Simulation summary

optPBE-vdW gives chromium at the indium position in InGaZnO₄ (IGZO) [R3m] (sublattice concentration 1/4) a total magnetic moment per cell of 3 Bohr magnetons and a largest on-site spin moment of 2.841 Bohr magnetons.
BEEF-vdW predicts that lead at the niobium position in B-niobium(V) oxide [C2/c] (sublattice concentration 1/8) has a total magnetic moment per cell of 0.999 Bohr magnetons and a largest on-site spin moment of 0.464 Bohr magnetons.
r²SCAN+D4 predicts that silver at the cadmium position in CdHg₅S₆ [P1] (sublattice concentration 1/4) has a total magnetic moment per cell of 1 Bohr magnetons and a largest on-site spin moment of 0.208 Bohr magnetons.
r²SCAN predicts that tungsten at the tin position in SrSnO₃ (strontium stannate) [Imma] (sublattice concentration 1/6) has a total magnetic moment per cell of 1.969 Bohr magnetons.
r²SCAN predicts that indium at the lead position in PbB₄O₇ (lead tetraborate) [Pmn2₁] (sublattice concentration 1/4) has a total magnetic moment per cell of 1 Bohr magnetons and a largest on-site spin moment of 0.284 Bohr magnetons.
HLE17 predicts that beryllium at the gallium position in 2H beta-gallium(II) selenide (6.25% Be-doped) (remark: doubtful) has a total magnetic moment per cell of 0.463 Bohr magnetons and a largest on-site spin moment of 0.038 Bohr magnetons.
r²SCAN predicts that a neutral missing fluorine atom in F₆Fr₃Ir [Fm3̄m] (supercell of 30 atoms) has a total magnetic moment per cell of 1 Bohr magnetons.
HISS predicts that oxygen at the fluorine position in F₆MoSr [R3̄] (16.7% O-doped) has a total magnetic moment per cell of 1 Bohr magnetons and a largest on-site spin moment of 0.539 Bohr magnetons.
HSE06 gives Mn substituting for Co in Co3CuS8 [R-3] (1 in 6) a total magnetic moment per cell of 4 Bohr magnetons and a largest on-site spin moment of 0.987 Bohr magnetons.
HSE06 gives chlorine at the oxygen position in As₂Ba₂Mn₂O [C2/m] (sublattice concentration 1/4) (remark: doubtful) a total magnetic moment per cell of 0.000 Bohr magnetons and a largest on-site spin moment of 4.306 Bohr magnetons.
r²SCAN gives Ir substituting for Sr in Sr2SnO4 [P42/ncm] (1 in 8) a total magnetic moment per cell of 1.001 Bohr magnetons and a largest on-site spin moment of 0.659 Bohr magnetons.
WC predicts that potassium at the strontium position in SrWO₄ (strontium tungstate) [C2/c] (sublattice concentration 1/4) has a total magnetic moment per cell of 0.995 Bohr magnetons and a largest on-site spin moment of 0.083 Bohr magnetons.
TASK predicts that rhenium at the silicon position (site 1 of 2) in α-silicon nitride (sublattice concentration 1/12) has a total magnetic moment per cell of 0.998 Bohr magnetons and a largest on-site spin moment of 0.875 Bohr magnetons.
r²SCAN gives arsenic at the silicon position in Cu₂ZnSiSe₄ (copper zinc silicon selenide) [Pmn2₁] (sublattice concentration 1/4) a total magnetic moment per cell of 0.945 Bohr magnetons and a largest on-site spin moment of 0.103 Bohr magnetons.
r²SCAN+D3(BJ)-ATM predicts that a neutral N vacancy (next to 2 Al and 2 In) in InAl4N5 [Imm2] (50-atom cell) has a total magnetic moment per cell of 1 Bohr magnetons and a largest on-site spin moment of 0.046 Bohr magnetons.
MS2 predicts that a neutral Sb interstitial in KCdSbCl6 [P312] (27-atom cell) has a total magnetic moment per cell of 1 Bohr magnetons and a largest on-site spin moment of 0.300 Bohr magnetons.
r²SCAN+rVV10 predicts that titanium at the lithium position in FeLa₂LiO₆ [R3̄] (sublattice concentration 1/4) (remark: not the ground state) has a total magnetic moment per cell of 15 Bohr magnetons and a largest on-site spin moment of 3.210 Bohr magnetons.
r²SCAN+rVV10 predicts that strontium at the sodium position (site 1 of 2) in Na₂MnSiO₄ (sodium manganese silicate) [Pc] (sublattice concentration 1/8) (remark: doubtful: the moment doesn't fit the electron count, so bands are partly filled on this k-mesh) has a total magnetic moment per cell of 20.11 Bohr magnetons and a largest on-site spin moment of 4.191 Bohr magnetons.
r²SCAN+rVV10 gives a neutral Mn-on-Ti antisite in Ba3Ti2MnO9 [P-3m1] (45-atom cell) a total magnetic moment per cell of 12 Bohr magnetons and a largest on-site spin moment of 2.555 Bohr magnetons.
LDA gives antimony at the tellurium position in ordered In₀.₅Ga₀.₅S₀.₅Te₀.₅ [P6̄m2] (sublattice concentration 1/8) (remark: doubtful: the moment doesn't fit the electron count, so bands are partly filled on this k-mesh) a total magnetic moment per cell of 0.642 Bohr magnetons and a largest on-site spin moment of 0.242 Bohr magnetons.
HSEsol gives Gd substituting for Ta (site 2 of 2) in 4Hb-TaS2 [P63/mmc] (25% Gd) (remark: doubtful: the cells may be in different spin or electronic states, so their differences needn't come from the stated change) a total magnetic moment per cell of 6.431 Bohr magnetons.
PBEsol predicts that bismuth at the sulfur position (site 1 of 4) in ordered Cd₀.₅Hg₀.₅S₀.₅Se₀.₅ [Cm] (sublattice concentration 1/8) (remark: doubtful) has a total magnetic moment per cell of 0.222 Bohr magnetons and a largest on-site spin moment of 0.052 Bohr magnetons.
r²SCAN+rVV10 gives zinc at the thallium position (site 1 of 2) in ordered K₀.₅Na₀.₅TlO [Cm] (sublattice concentration 1/12) a total magnetic moment per cell of 1 Bohr magnetons and a largest on-site spin moment of 0.053 Bohr magnetons.
AM05 gives a neutral P vacancy (site 2 of 3) in Ga6P3As2Sb [Pm] (24-atom cell) (remark: doubtful) a total magnetic moment per cell of 0.334 Bohr magnetons and a largest on-site spin moment of 0.031 Bohr magnetons.